Simulation summary

When Sn segregated at the Σ9 (114)[1-10] symmetric tilt grain boundary in fcc Rh (substituting on the most open Rh site, one solute atom per 1.23 nm²) is calculated with DFT-r2SCAN (remark: this method missed its lab check), the solute binding energy relative to a substitutional site in bulk Rh, negative if bound is -0.64 eV.